Computed values

[ωB97X-D3(BJ)] gaseous Fe(CO)4(NCMe), name: (acetonitrile)tetracarbonyliron: largest ∠C–Fe–N = 180 deg